DFT results

Q: What does DFT (r2SCAN) give for AlAsGa2S3 (Cm, #8) (remark: doubtful)?
A: The mean electron effective mass is 0.30 electron masses.

Q: What does r2SCAN+SOC give for AgBaNaSe4Sn (I-4, #82)?
A: The mean electron effective mass is 0.26 electron masses.

Q: What does DFT (r2SCAN) give for SnBi2PbO6 (R3)?
A: The mean electron effective mass is 1.52 electron masses.

Task: estimate the r2SCAN+D3(BJ) result for PdPtS8Sn2 (P-1, #2).
Answer: mean electron effective mass 0.59 electron masses

Q: What does r2SCAN+D3(BJ) give for a sheet of Br2CdI2Pb (C2/m, #12) (3L) (remark: doubtful)?
A: The mean electron effective mass is 1.39 electron masses.

Task: estimate the HLE17 result for BiIMgSr (R-3m, #166).
Answer: mean electron effective mass 0.21 electron masses

Q: What does DFT (PBEsol) give for K2PtSe2 (C2/m, #12) (remark: doubtful)?
A: The mean electron effective mass is 0.48 electron masses.

Q: What does DFT (r2SCAN) give for ordered Li2TlAlSe2.5S1.5 (P1, #1)?
A: The mean electron effective mass is 0.40 electron masses.

Task: estimate the rVV10 result for a sheet of β-copper(I) iodide (P-3m1, #164) (1L nanosheet).
Answer: mean electron effective mass 0.32 electron masses

Q: What does HSE12 give for ClO3Tl (R3m, #160)?
A: The mean electron effective mass is 0.60 electron masses.

Q: What does DFT (r2SCAN) give for a sheet of PbO (P63mc) (1 layer)?
A: The mean electron effective mass is 0.57 electron masses.

Task: estimate the DFT (PBEsol) result for SnSi5N8 (F-43m).
Answer: mean electron effective mass 0.47 electron masses